Simulation summary

Mn3BaO6 (010) surface (C2/m), Mn3BaO6 termination above Mn3BaO6
functional: r²SCAN
tensile surface stress averaged over directions: 2.1 N/m